First-principles data

[r²SCAN+U and HSE06] CuCoTeO6 in Pc, monoclinic: strongest infrared line = 550 cm-1, strongest infrared line's intensity = 1345 km/mol, total infrared intensity = 6263 km/mol, highest polar longitudinal frequency = 759 cm-1
[r2SCAN meta-GGA] LaSiF7 in P21/m: strongest infrared line = 739 cm-1, strongest infrared line's intensity = 901 km/mol, total infrared intensity = 3700 km/mol, highest polar longitudinal frequency = 862 cm-1
[r2SCAN meta-GGA] GaPSeS3 in P1, triclinic: strongest infrared line = 537 cm-1, strongest infrared line's intensity = 449 km/mol, total infrared intensity = 2108 km/mol, highest polar longitudinal frequency = 566 cm-1
[r2SCAN meta-GGA] strontium titanium oxide SrTi2O5 in Cmcm, orthorhombic: strongest infrared line = 211 cm-1, strongest infrared line's intensity = 3030 km/mol, total infrared intensity = 13319 km/mol, highest polar longitudinal frequency = 757 cm-1
[r²SCAN+rVV10 and r²SCAN] CdZnTeSe in R3m, rhombohedral: strongest infrared line = 155 cm-1, strongest infrared line's intensity = 385 km/mol, total infrared intensity = 636 km/mol, highest polar longitudinal frequency = 212 cm-1
[r2SCAN meta-GGA] Ca2HfSnN4 in P2/m: strongest infrared line = 291 cm-1, strongest infrared line's intensity = 4124 km/mol, total infrared intensity = 12944 km/mol, highest polar longitudinal frequency = 619 cm-1
[r2SCAN meta-GGA] cubic antiperovskite Mg3AsN: strongest infrared line = 559 cm-1, strongest infrared line's intensity = 2522 km/mol, total infrared intensity = 5056 km/mol, highest polar longitudinal frequency = 629 cm-1
[r²SCAN+rVV10 and r²SCAN] germanium disulfide in P4_2/nmc, tetragonal: strongest infrared line = 336 cm-1, strongest infrared line's intensity = 702 km/mol, total infrared intensity = 848 km/mol, highest polar longitudinal frequency = 464 cm-1
[r²SCAN+U+rVV10 and HSE06] potassium tetrachlorocobaltate in P2_1/c, monoclinic: strongest infrared line = 310 cm-1, strongest infrared line's intensity = 98.8 km/mol, total infrared intensity = 738 km/mol, highest polar longitudinal frequency = 338 cm-1
[r2SCAN meta-GGA] Sr3Al3NbSi2O14 in P321: strongest infrared line = 725 cm-1, strongest infrared line's intensity = 2523 km/mol, total infrared intensity = 18069 km/mol, highest polar longitudinal frequency = 1049 cm-1
[r²SCAN+rVV10 and r²SCAN] strontium calcium telluride Sr3CaTe4 in Cmmm, orthorhombic: strongest infrared line = 131 cm-1, strongest infrared line's intensity = 365 km/mol, total infrared intensity = 1480 km/mol, highest polar longitudinal frequency = 195 cm-1
[r²SCAN+rVV10 and r²SCAN] Sr2P2Se6 in P2_1/c, monoclinic: strongest infrared line = 448 cm-1, strongest infrared line's intensity = 370 km/mol, total infrared intensity = 1544 km/mol, highest polar longitudinal frequency = 479 cm-1
[r²SCAN and PBEsol+U] gold chromium tin sulfide AuCrSnS3 in Cmcm, orthorhombic: strongest infrared line = 256 cm-1, strongest infrared line's intensity = 621 km/mol, total infrared intensity = 2500 km/mol, highest polar longitudinal frequency = 367 cm-1
[r2SCAN meta-GGA] potassium stannate in Pnma, orthorhombic: strongest infrared line = 454 cm-1, strongest infrared line's intensity = 695 km/mol, total infrared intensity = 2392 km/mol, highest polar longitudinal frequency = 713 cm-1
[r2SCAN meta-GGA] Ag2AlF5 in Immm: strongest infrared line = 590 cm-1, strongest infrared line's intensity = 549 km/mol, total infrared intensity = 2110 km/mol, highest polar longitudinal frequency = 682 cm-1
[r²SCAN+U and HSE06] MnCr2TeO8 in Cmmm, orthorhombic: strongest infrared line = 505 cm-1, strongest infrared line's intensity = 3525 km/mol, total infrared intensity = 11535 km/mol, highest polar longitudinal frequency = 834 cm-1